Simulation summary

Task: estimate the DFT-HSE06 result for Ag2ZnGeS2Se2 (space group No. 42).
Answer: computed band gap 1.1 eV

Task: estimate the DFT-HSE06 result for EuGe2P2 (space group No. 166).
Answer: computed band gap 0.0 eV